Simulation summary

## gallium nitride (GaN) (space group P6_3mc, #186), Al substituting for Ga at a mixed (a+c) threading dislocation, Burgers vector 1/3⟨11-23⟩, line along [0001], glide plane (1-100), lowest core structure found, one defect per 10.4 Å of line
HSE06 on r2SCAN geometries results
remark: the same calculation in r2SCAN missed its lab check in Si; may not be converged with the cell's size
segregation energy to the dislocation for charge state 0, sign chosen so that positive means attraction: 0.15 eV

## monoclinic hafnium oxide, In_Hf, net spin 1 μB at charge 0 and 0 μB at charge -1
HISS results
remark: the same atoms are lower as another defect; such barriers missed their lab check, and real ones can be far lower
Eb,n (classical, CC diagram, q = 0 before capture): 2.27 eV

## bare TiN(100), 1-hexyne adsorbed, 1.16 nm² cell
r2SCAN+rVV10 results
adsorption-induced dipole moment per cell, positive if its positive end points away from the surface: -0.34 e Å
work function change ΔΦ on adsorption: 0.51 eV
zero-point vibrational energy correction to E_ads: -0.01 eV
adsorption entropy from harmonic vibrational frequencies at 250 °C and 1 bar: -206 J/(mol K)

## Lu5NiPb3 (space group P6_3/mcm, #193), r2SCAN structure
HSE06 + Boltzmann transport with a constant relaxation time results
remark: the same calculation in r2SCAN missed its lab check on Hall coefficients for a constant mean free path
weak-field ordinary Hall coefficient at 295 K with the magnetic field along the a axis: -4.89 ×10⁻¹⁰ m³/C
ordinary weak-field Hall coefficient at 295 K with the field along the c axis (negative for electron-like carriers): -2.00 ×10⁻¹⁰ m³/C
orientationally averaged weak-field ordinary Hall coefficient at 295 K: -3.93 ×10⁻¹⁰ m³/C

## gaseous SF4, name: sulfur tetrafluoride
ωB97M-V//ωB97X-D3(BJ) results
weight of S-centered 3p orbitals in the relaxed anion's excess-electron orbital: 48 %
weight of F-centered 2p orbitals in the relaxed anion's excess-electron orbital: 42 %
weight of S-centered 3s orbitals in the relaxed anion's excess-electron orbital: 7 %
RMS orbital radius of the additional electron in the relaxed negative ion: 1.5 Å

## methylated a-SiO2 (SiOCH model) with 2.8 Si-CH3 and 1.4 OH per nm², inhibitor layer of tris(dimethylamino)(methyl)silane (bound by SiMe(NMe2)3 + H* → SiC5H15N2* + C2H7N), 1.45 nm² cell
ωB97M-V//r2SCAN+rVV10 results
remark: r2SCAN+rVV10 missed its lab check on layers' densities and losses; another form might fill its gaps; one patch of a glass that a learned potential made; the slab may have a lower form
number of molecules per unit area at saturation (until sites run out or further molecules gain over 0.5 eV less than the first): 0.7 molecules per nm²

## Ti(CH3NCH2)(N(CH3)2) adsorbed on Si/Ti-terminated C54-TiSi2(131) (axes a < b < c)
rev-vdW-DF2 results
closest Ti(ads)–Si(surf) contact: 2.58 Å
shortest titanium-titanium bond from adsorbate to surface: 2.93 Å
closest N(ads)–Ti(surf) contact: 2.05 Å
Ti–C bond length in the adsorbate: 2.12 Å
r_max(Ti–N), adsorbate-internal bonds: 2.14 Å
r_max(C–N), adsorbate-internal bonds: 1.48 Å

## amorphous 1:1:2 indium-gallium-zinc oxide, O atom (bonded to 2 In and 2 Zn; 3.64 Å from the defect) at an O vacancy holding one H (charge +1; as H on metal; the missing O was bonded to 1 In and 3 Zn; nearest metals Zn at 1.8 Å, In at 2.1 Å, Zn at 2.3 Å, Zn at 2.5 Å and Zn at 3.6 Å)
LAK on r2SCAN geometries results
remark: such values missed their lab check; a learned potential made the glass
C_Q(¹⁷O): -3.33 MHz

## H-terminated Si(001)-(2×1) except at the reaction site, reaction Cl* + H* → HCl(g) (recombinative desorption) at facing atoms of two dimer rows (Si-Cl and Ge-H), 2.36 nm² cell
HSE06-D3(BJ)//r2SCAN+rVV10 results
remark: not checked against measurements; a state with two lone dangling bonds may have a lower, spin-polarized form
ΔE to the non-interacting products (reaction energy): 2.91 eV

## a-InGaZnO4 obtained at a quenching rate of 270 K ps⁻¹, Zn atom (bonded to 5 O at 1.92 to 2.10 Å), defect-free, quenched sample 5
r2SCAN with semicore states results
remark: such values missed their lab check; a learned potential made the glass
nuclear quadrupole coupling constant C_Q of ⁶⁷Zn: 23.5 MHz

## the aqueous cleavage of the Ga-O bond of Ga(OH)2(H2O)-OSn(OH)3 (a cluster model of an oxide of In, Ga, Zn or Sn, such as IGZO or ITO) by H3PO4, 3 further explicit waters, etchant at 1 mol/L, a path on which the metal first binds the new group
ωB97M-V/C-PCM//B3LYP-D4 results
remark: this method missed its lab check; the change with temperature is unreliable; rough, as its top isn't a saddle; the metal has fewer neighbors than in many solids, so may react far more easily than its film; the metal may hold too few waters; ωB97M-V's barriers on metals are below measured ones; forms with a further bridge, which can be much lower, were left out
log10(k_Eyring/s⁻¹) per bond at 80 °C with 1 mol/L etchant: 8.3
log10(k_Eyring/s⁻¹) per bond at 160 °C with 1 mol/L etchant: 9.2

## Si(110)-H surface with 6.4 nm⁻² of additional adsorbed H on top of one H per top Si atom, removal of one surface atom as SiH3(g), 1.25 nm² cell
r2SCAN+rVV10 results
remark: not checked against measurements; a rebuilt layer, which a real surface needn't reach; an upper bound
ΔE_rem (minimum over sites found, any ligands supplied by the surface): 3.11 eV

## cubic diamond (carbon), C_i-C_i complex, in its lowest form at each charge
hybrid DFT (HSE06) results
formation energy change ΔE_form of the defect in charge state 0 for a -1.5% hydrostatic change in cell volume: 843 meV
formation energy change ΔE_form of the defect in charge state 0 for a +1.5% hydrostatic change in cell volume: -820 meV
formation energy shift for q = 0 under -2% in-plane biaxial strain on (001), energetically preferred orientation: 1301 meV
formation energy shift for q = 0 under +2% in-plane biaxial strain on (001), energetically preferred orientation: -2260 meV
change in defect formation energy at -1% strain under uniaxial stress along [110] for charge state 0, most favorable orientation: 138 meV
change in defect formation energy at +1% strain under uniaxial stress along [110] for charge state 0, most favorable orientation: -628 meV

## O diffusion toward the bulk at the Si-terminated NiSi2(111) surface, 2.0 O atoms/nm², from its most stable site up to 2.58 Å deep to that 2.58 to 5.16 Å deep
rev-vdW-DF2 + harmonic transition-state theory results
remark: not checked against measurements
log₁₀(k/s⁻¹) at 200 °C: 0.8
log₁₀(k/s⁻¹) at 300 °C: 2.9
log₁₀(k/s⁻¹) at 400 °C: 4.4

## nickel monosilicide (NiSi) (space group Pnma, #62), substrate-free layer, 0.56 nm thick, parallel to the (001) plane, 8 atomic layers, both faces Si-terminated and cut 0.59 Å above the next Ni layer, 300 K, current along [100]
DFT (r2SCAN) results
remark: not checked against measurements; a slightly lower magnetic state may exist
ballistic conductance per unit width: 4.93 G₀/nm
Sharvin conductance per unit area: 0.686 ×10¹⁵ S/m²
ballistic conductance per unit area normalised by its bulk value: 1.06
σ/σ_bulk in the constant relaxation time approximation with τ = τ_bulk: 0.599

## amorphous organosilicate dielectric (SiCOH) averaging 0.33 methyl groups per silicon atom (simulated as Si30C10O55H30), one H2 molecule, at one cell's lowest site, centred 2.82 Å from the nearest atom of the undisturbed glass, closest contact H to H 2.76 Å
r2SCAN on r2SCAN+rVV10 geometries results
remark: not checked against measurements; the glass is a bond-switching model
binding energy of the dissolved species in the host (free gas as zero, negative if bound): -0.04 eV

## pentatungsten trisilicide (W5Si3) (space group I4/mcm, #140), Si_i
DFT (r2SCAN) results
remark: not checked against measurements
migration volume along c: -0.6 Å³
effective attempt frequency from the Vineyard formula, c direction: 5.1 THz
modulus of the saddle-point imaginary phonon frequency for c-axis migration: 0.8 THz

## single gas-phase pair of neutral Sc and Xe atoms, lowest electronic state found, head-on collision, by centre-of-mass energy
scalar-relativistic LDA results
remark: not checked against measurements
classical turning point at 1000 eV: 0.611 Å
classical turning point at 3000 eV: 0.4239 Å

## P21/c ZrO2 with 3.12% of the cations replaced by Ni, charge-balanced by O vacancies at 1.56% site concentration, stress-free, one quasi-random Zr31NiO63 cell
r2SCAN+rVV10 results
remark: not checked against measurements
BH: 182 GPa
VRH shear modulus: 88 GPa

## SiICH2CHCH2* → SiCH2CHCH2* + I* step on the Ni-terminated δ-Ni2Si(100) slab (axes b < a < c)
RPBE//rev-vdW-DF2 results
remark: not checked against measurements
reaction energy E_rxn, non-interacting separate adsorbates: -0.58 eV

## adsorbed cyclo[C(C(CH)(CH3))CHCHC(CH3)(O)CHCH] on the Ru(10-11) surface
RPBE//rev-vdW-DF2 results
remark: the same calculation in rev-vdW-DF2 missed its lab check
ΔEf (vs. CH4(g), H2O(g), H2(g)): 11.36 eV

## Wulff shape of non-polar orthorhombic (Pbcn) ZrO2, with water at a chemical potential of -1.5 eV from a free molecule's energy at 0 K, built from the faces (001), (010), (011), (100), (101), (110), (111)
r2SCAN+rVV10 results
remark: not checked against measurements; the Pbcn crystal isn't quite a minimum
area share of the (110) faces: 32 %
area share of the (111) faces: 47 %
area share of the (010) faces: 0.0 %
area share of the (100) faces: 3 %
area share of the (001) faces: 9 %
area share of the (101) faces: 8 %

## dissociation of adsorbed CH2NH into adsorbed CH2N and H on Mo(111)
rev-vdW-DF2 results
remark: not checked against measurements
reaction energy E_rxn, non-interacting separate adsorbates: -0.34 eV

## polar o-Hf0.5Zr0.5O2 with 6.25% of the cations replaced by La and 1.56% of the O sites left vacant as compensation, (111) film at +3% biaxial strain, one quasi-random Hf15Zr15La2O63 cell, single domain, axis 1 the long one and 3 along the polarization as counted from fluorite
DFT (PBEsol) results
remark: not checked against measurements
stiffness matrix element C44: 64 GPa
stiffness matrix element C55: 19 GPa
stiffness matrix element C66: 51 GPa